ZrN (Fm-3m), in shear on (111) along [-1-12], other stresses relaxed by r²SCAN (remark: past the first instability in r2SCAN) → change in volume when sheared to 21% strain 2.8 %, change in volume when sheared to 22.8% strain 3.5 %, change in volume when sheared to 24.5% strain 4.1 %, change in volume when sheared to 26.2% strain 4.8 %, change in volume when sheared to 28% strain 5.7 %
cubic RuSi (Pm-3m), under uniaxial strain perpendicular to (111), in-plane lattice parameters fixed by r²SCAN (remark: past the first instability in r2SCAN) → volume strain εV in tension at ε = 45% 45.0 %, volume strain εV in tension at ε = 48% 48.0 %, volume strain εV in tension at ε = 51% 51.0 %, volume strain εV in tension at ε = 54% 54.0 %, volume strain εV in tension at ε = 57% 57.0 %, volume strain εV in tension at ε = 60% 60.0 %
Ru (P63/mmc), ordered alloy with Hf on 1 of 16 Ru sites, neutral Ru15Hf supercell, space group P-6m2, uniaxial tension along [0001], all other stress components relaxed by r²SCAN (remark: run without spin, though a magnetic state lies lower at the highest stress) → volume strain εV in tension at ε = 1% 0.5 %, volume strain εV in tension at ε = 2.5% 1.3 %, volume strain εV in tension at ε = 5% 2.8 %, volume strain εV in tension at ε = 7.5% 4.3 %, volume strain εV in tension at ε = 10% 5.8 %, volume strain εV in tension at ε = 12.5% 7.2 %
cubic NbN (Fm-3m), isotropic in-plane tensile strain, (110) orientation, out-of-plane lattice spacing optimized by r²SCAN (remark: in r2SCAN the structure is unstable, or nearly so, even before it's strained) → relative volume change at 20% biaxial strain 25.9 %, relative volume change at 22% biaxial strain 29.6 %, relative volume change at 24% biaxial strain 33.6 %, relative volume change at 26% biaxial strain 37.1 %, relative volume change at 28% biaxial strain 40.5 %, relative volume change at 30% biaxial strain 43.8 %
hexagonal Co (P63/mmc), under uniaxial strain perpendicular to (0001), in-plane lattice parameters fixed by PBEsol (remark: past the first instability in PBEsol) → volume strain εV in tension at ε = 30% 30.0 %
cubic Ni (Fm-3m), sheared along [1-10] on (111), cell otherwise free to relax by PBEsol → change in volume when sheared to 1.4% strain 0.0 %, change in volume when sheared to 3.5% strain 0.1 %, change in volume when sheared to 7% strain 0.2 %, change in volume when sheared to 10.5% strain 0.3 %, change in volume when sheared to 12.2% strain 0.5 %, change in volume when sheared to 14% strain 0.6 %
GaAs (F-43m), ordered alloy with Si on 1 of 8 As sites, electrically neutral F-43m cell of Ga8As7Si, shear loading along [11-2] on (111), fully relaxed apart from the imposed shear by r²SCAN → change in volume when sheared to 1.4% strain 0.0 %, change in volume when sheared to 3.5% strain 0.0 %, change in volume when sheared to 7% strain -0.1 %, change in volume when sheared to 10.5% strain -0.2 %, change in volume when sheared to 14% strain -0.4 %, change in volume when sheared to 17.5% strain -0.6 %
cubic CoAl (Pm-3m), sheared along [001] on (110), cell otherwise free to relax by r²SCAN (remark: run without spin, though a magnetic state lies lower at the highest stress) → change in volume when sheared to 1.4% strain 0.0 %, change in volume when sheared to 3.5% strain 0.1 %, change in volume when sheared to 7% strain 0.4 %, change in volume when sheared to 10.5% strain 0.9 %, change in volume when sheared to 14% strain 1.5 %, change in volume when sheared to 17.5% strain 2.3 %
AlAs (F-43m), in biaxial tension in (100), equal strains in the plane, free along its normal by r²SCAN → relative volume change at 24% biaxial strain 5.4 %
hexagonal TiB2 (P6/mmm), AlB2-type, uniaxial tension along [10-10], other stress components relaxed by r²SCAN → volume strain εV in tension at ε = 15% 10.6 %, volume strain εV in tension at ε = 16.2% 11.3 %, volume strain εV in tension at ε = 17.5% 12.0 %
cubic BAs (F-43m), sheared along [110] on (001), cell otherwise free to relax by r²SCAN → change in volume when sheared to 28% strain 6.5 %
cubic InAs (F-43m), sheared along [-1-12] on (111), cell otherwise free to relax by r²SCAN → change in volume when sheared to 21% strain -0.7 %, change in volume when sheared to 24.5% strain -0.9 %, change in volume when sheared to 28% strain -1.1 %, change in volume when sheared to 31.5% strain -1.4 %, change in volume when sheared to 35% strain -1.7 %, change in volume when sheared to 38.5% strain -2.1 %